First-principles data

compound; symmetry; case; theory; remark; adsorption energy per H atom relative to ½ H2 (negative = bound, no ZPE) [eV]
Rh; Fm-3m; free-standing 1.14 nm thick (100) film, 6 atomic layers, with 6.9 H atoms/nm² adsorbed in an ordered layer on the top face; PBEsol on rescaled r2SCAN geometries; not checked against measurements; -0.70
hexagonal Ru; P63/mmc, no. 194; unsupported 1.07-nm-thick nanosheet with (0001) faces, made, thickness: 5 atomic layers, adsorbate: H (ordered, top side only), coverage: 7.9 atoms/nm²; RPBE on rescaled r2SCAN geometries; not checked against measurements; -0.47
cubic Ir; Fm-3m, no. 225; unsupported 1.16-nm-thick nanosheet with (100) faces, made, thickness: 6 atomic layers, adsorbate: H (ordered, top side only), coverage: 6.7 atoms/nm²; PBEsol on rescaled r2SCAN geometries; not checked against measurements; -0.84
cubic NiAl; Pm-3m, no. 221; unsupported 0.61-nm-thick nanosheet with (110) faces, made, thickness: 3 atomic layers, adsorbate: H (ordered, top side only), coverage: 8.6 atoms/nm²; RPBE on rescaled r2SCAN geometries; not checked against measurements; -0.13
tetragonal CuAl2; I4/mcm, no. 140; unsupported 0.57-nm-thick nanosheet with (110) faces, made, 5 atomic layers, Al termination on both faces, as-cut d12 = 1.35 Å to the subsurface Al layer, ordered H overlayer on the top face, coverage 4.9 atoms nm⁻²; RPBE on rescaled r2SCAN geometries; not checked against measurements; -0.16
orthorhombic TiSi2; Fddd, no. 70; unsupported 0.64-nm-thick nanosheet with (001) faces, made, a < b < c setting, 3 atomic planes, ordered H adatoms on the top face, coverage 5.1 nm⁻²; RPBE on rescaled r2SCAN geometries; not checked against measurements; -0.06
cubic Mo; Im-3m, no. 229; unsupported 0.67-nm-thick nanosheet with (110) faces, made, thickness: 3 atomic layers, adsorbate: H (ordered, top side only), coverage: 7.1 atoms/nm²; r²SCAN; not checked against measurements; -0.88
orthorhombic NiSi; Pnma, no. 62; unsupported 0.77-nm-thick nanosheet with (100) faces, made, 12-atomic-layer slab, Si-terminated on both sides, unrelaxed spacing of 0.87 Å to the subsurface Ni layer, ordered H adlayer of 5.4 atoms/nm² on the top surface; RPBE on rescaled r2SCAN geometries; not checked against measurements; -0.23
Cu; Fm-3m; free-standing 1.07 nm thick (100) film, 6 atomic layers, with 7.8 H atoms/nm² adsorbed in an ordered layer on the top face; RPBE on rescaled r2SCAN geometries; not checked against measurements; 0.07
cubic IrAl; Pm-3m, no. 221; unsupported 0.64-nm-thick nanosheet with (110) faces, made, thickness: 3 atomic layers, adsorbate: H (ordered, top side only), coverage: 7.9 atoms/nm²; RPBE on rescaled r2SCAN geometries; not checked against measurements; -0.50
cubic RuAl; Pm-3m, no. 221; unsupported 0.75-nm-thick nanosheet with (100) faces, made, 5 atomic layers, Al-terminated on both sides, ordered H adlayer of 5.6 atoms/nm² on the top surface; RPBE on rescaled r2SCAN geometries; not checked against measurements; -0.01
cubic Al3Sc; Pm-3m, no. 221; unsupported 1.18-nm-thick nanosheet with (111) faces, made, thickness: 5 atomic layers, adsorbate: H (ordered, top side only), coverage: 3.5 atoms/nm²; RPBE on rescaled r2SCAN geometries; not checked against measurements; -0.23
hexagonal MoP; P-6m2, no. 187; unsupported 1.11-nm-thick nanosheet with (0001) faces, made, 7 atomic layers, Mo-terminated on both sides, ordered H adlayer of 5.5 atoms/nm² on the top surface; r²SCAN; not checked against measurements; -0.88
cubic CoSi2; Fm-3m, no. 225; unsupported 1.24-nm-thick nanosheet with (100) faces, made, 9 atomic layers, Si-terminated on both sides, ordered H adlayer of 7.1 atoms/nm² on the top surface; PBEsol on rescaled r2SCAN geometries; not checked against measurements; -0.62
cubic CoSi; P213, no. 198; unsupported 0.66-nm-thick nanosheet with (100) faces, made, 12-atomic-layer slab, both surfaces Co/Si-terminated and cut 0.87 Å above the next Co/Si layer, ordered H adlayer on the top surface at 5.2 atoms/nm²; r²SCAN; "not checked against measurements; magnetic here, unlike the bulk, perhaps spuriously"; -0.32
tetragonal WSi2; I4/mmm, no. 139; unsupported 0.68-nm-thick nanosheet with (110) faces, made, thickness: 3 atomic layers, adsorbate: H (ordered, top side only), coverage: 5.6 atoms/nm²; PBEsol on rescaled r2SCAN geometries; not checked against measurements; -0.41